Computed values

| Formula | Functional | Electron effective mass [m0] |
|---|---|---|
| c-HfO2 | DFT-PBEsol | 0.81 |